Simulation summary

According to r²SCAN, Cu3RuO4 (P-1, No. 2) (remark: the magnetic order is undecided) has a magnetic moment per atom of 0.00 Bohr magnetons per atom.
At the r²SCAN level, Sc3Co3InGe2 (P-62m, No. 189) (remark: the magnetic order is undecided) shows a magnetic moment per atom of 0.00 Bohr magnetons per atom.
At the r²SCAN level, Zr2CrB2 (P4/mbm, No. 127) shows a magnetic moment per atom of 0.00 Bohr magnetons per atom.
According to r²SCAN, Gd2RuO5 (P21/c) (remark: the magnetic order is undecided) has a magnetic moment per atom of 0.25 Bohr magnetons per atom.
According to r2SCAN+U, Ca3Co2O5 (P2/m) has a magnetic moment per atom of 0.00 Bohr magnetons per atom.
According to r²SCAN, VZn3 (P4/mmm) has a magnetic moment per atom of 0.00 Bohr magnetons per atom.
At the r2SCAN+rVV10 level, Ga2GeTe4 (P-3m1, No. 164) shows a magnetic moment per atom of 0.00 Bohr magnetons per atom.
At the PBEsol level, CoNi2B (Pnma, No. 62) shows a magnetic moment per atom of 0.35 Bohr magnetons per atom.
According to r2SCAN+rVV10, NiPtS2 (P42/mmc, No. 131) has a magnetic moment per atom of 0.00 Bohr magnetons per atom.
At the r2SCAN+rVV10 level, Si2O3I2 (C2, No. 5) shows a magnetic moment per atom of 0.00 Bohr magnetons per atom.
At the r2SCAN+U level, NiGaO3 (R3m, No. 160) shows a magnetic moment per atom of 0.20 Bohr magnetons per atom.
According to r²SCAN, Pd3Ga2O6 (C2/m, No. 12) has a magnetic moment per atom of 0.00 Bohr magnetons per atom.
According to r2SCAN+rVV10, Y2CoSe2F4 (P2/m, No. 10) has a magnetic moment per atom of 0.00 Bohr magnetons per atom.
According to r²SCAN, CaZr5C3 (P21/m, No. 11) (remark: the magnetic order is undecided) has a magnetic moment per atom of 0.01 Bohr magnetons per atom.
At the r²SCAN level, SrTaSO7 (P1) shows a magnetic moment per atom of 0.00 Bohr magnetons per atom.
At the r²SCAN level, ZrCoPd2 (P63/mcm, No. 193) (remark: the magnetic order is undecided) shows a magnetic moment per atom of 0.17 Bohr magnetons per atom.